Calculated properties

When LiAgHgBr<sub>4</sub> (space group I-4) is calculated with SCAN+rVV10, the m<sub>h</sub>* (harmonic average over directions) is 0.831 m₀ and the enthalpy of mixing ΔH<sub>mix</sub> from the I-4 end members Li<sub>2</sub>HgBr<sub>4</sub> and Ag<sub>2</sub>HgBr<sub>4</sub> is 2.540 meV per atom. We ran r2SCAN+D4 on RaMg<sub>2</sub>S<sub>3</sub> (space group Immm) and found that its m<sub>h</sub>* (harmonic average over directions) is 0.523 m₀. We ran SCAN+rVV10 on CdHg<sub>2</sub>C<sub>3</sub>N<sub>6</sub> (space group C2/m) (remark: doubtful) and found that its m<sub>h</sub>* (harmonic average over directions) is 0.725 m₀. We ran TM on hexagonal strontium nickelate and found that its m<sub>h</sub>* (harmonic average over directions) is 3.711 m₀. When Mg<sub>2</sub>Zn<sub>3</sub>SSe<sub>4</sub> (space group Cm) is calculated with r2SCAN+SOC, the m<sub>h</sub>* (harmonic average over directions) is 0.423 m₀. We ran DFT-PBEsol on Cs<sub>2</sub>MgZnAg<sub>2</sub>S<sub>4</sub> (space group C222) (remark: doubtful) and found that its m<sub>h</sub>* (harmonic average over directions) is 0.704 m₀. When Zn<sub>2</sub>Ga<sub>2</sub>N<sub>2</sub>SO (space group Pm) is calculated with hybrid DFT (HSE06), the m<sub>h</sub>* (harmonic average over directions) is 0.488 m₀ and the enthalpy of mixing ΔH<sub>mix</sub> from the Pmc21 end members ZnGaNO and ZnGaNS is 73.72 meV per atom. We ran hybrid DFT (HSE06) on Mg<sub>2</sub>ZnAl<sub>3</sub>Sb<sub>3</sub>Te<sub>3</sub> (space group Cm) and found that its m<sub>h</sub>* (harmonic average over directions) is 0.230 m₀ and its enthalpy of mixing ΔH<sub>mix</sub> from the R3m end members ZnAlSbTe and MgAlSbTe is 1.955 meV per atom. We ran DFT-PBEsol on Mg<sub>2</sub>Zn<sub>4</sub>Se<sub>4</sub>TeS (space group Cm) and found that its m<sub>h</sub>* (harmonic average over directions) is 0.332 m₀, its Hill shear modulus is 22.16 GPa, its Young's modulus (Voigt–Reuss–Hill average) is 58.92 GPa, its maximum phonon frequency at Γ (simulation cell) is 336.7 cm^-1, its optical transition energy (median) is 5.259 eV and its enthalpy of mixing ΔH<sub>mix</sub> from the Imm2 end members MgZn<sub>2</sub>Se<sub>2</sub>Te and MgZn<sub>2</sub>Se<sub>2</sub>S is 8.625 meV per atom. When CsRbAuP (space group Ama2) is calculated with DFT (LDA), the m<sub>h</sub>* (harmonic average over directions) is 1.319 m₀. When β-tin nitride is calculated with DFT (r2SCAN) (remark: doubtful), the m<sub>h</sub>* (harmonic average over directions) is 2.595 m₀. When Rb<sub>2</sub>KTaNb<sub>2</sub>O<sub>9</sub> (space group P3m1) is calculated with N12, the m<sub>h</sub>* (harmonic average over directions) is 1.786 m₀, the Hill shear modulus is 30.29 GPa, the Young's modulus (Voigt–Reuss–Hill average) is 83.14 GPa, the C<sub>11</sub> is 217.9 GPa, the C<sub>12</sub> is 75.26 GPa and the C<sub>13</sub> is 43.62 GPa. When Hf<sub>3</sub>Zr<sub>2</sub>S<sub>6</sub>Se<sub>4</sub> (space group Cm) is calculated with vdW-DF-C09, the m<sub>h</sub>* (harmonic average over directions) is 0.625 m₀. When NaLi<sub>2</sub>Nb<sub>3</sub>Rh<sub>3</sub>In<sub>3</sub> (space group Imm2) is calculated with DFT (LDA) (remark: doubtful), the m<sub>h</sub>* (harmonic average over directions) is 0.309 m₀. When Ba<sub>3</sub>SrTaNbO<sub>9</sub> (space group P3m1) is calculated with DFT (r2SCAN), the m<sub>h</sub>* (harmonic average over directions) is 1.868 m₀. When Zn5CdB2P2O14 (space group P1) is calculated with DFT (r2SCAN), the m<sub>h</sub>* (harmonic average over directions) is 1.923 m₀ and the enthalpy of mixing ΔH<sub>mix</sub> from the Cm end members Zn<sub>3</sub>BPO<sub>7</sub> and Cd<sub>3</sub>BPO<sub>7</sub> is 0.002 meV per atom. When Hf<sub>2</sub>TiS<sub>5</sub>Se (space group Cm) is calculated with r2SCAN+D3(BJ), the m<sub>h</sub>* (harmonic average over directions) is 0.407 m₀. We ran TASK on a sheet of SbSeCl (space group R-3m) (5 layers) and found that its m<sub>h</sub>* (harmonic average over directions) is 2.296 m₀. We ran DFT-PBEsol on CaSiN<sub>2</sub> (calcium silicon nitride) (space group I-42d) and found that its m<sub>h</sub>* (harmonic average over directions) is 1.272 m₀, its Hill shear modulus is 77.70 GPa, its Young's modulus (Voigt–Reuss–Hill average) is 197.3 GPa, its C<sub>11</sub> is 346.6 GPa and its C<sub>12</sub> is 72.26 GPa. We ran DFT (r2SCAN) on Ca<sub>5</sub>MgS<sub>6</sub> (space group C2/m) and found that its m<sub>h</sub>* (harmonic average over directions) is 0.530 m₀. We ran AK13 on Be<sub>6</sub>NiO<sub>8</sub> (space group Fm-3m) and found that its m<sub>h</sub>* (harmonic average over directions) is 1.414 m₀. We ran LAK on SnGeSi<sub>5</sub>C (space group I-4) and found that its m<sub>h</sub>* (harmonic average over directions) is 0.680 m₀. When Sn<sub>5</sub>PbO<sub>8</sub> (space group P-1) is calculated with hybrid DFT (HSE06), the m<sub>h</sub>* (harmonic average over directions) is 0.845 m₀. When Cs2KRbAs6 (space group Fmm2) is calculated with r2SCAN+D4, the m<sub>h</sub>* (harmonic average over directions) is 0.540 m₀.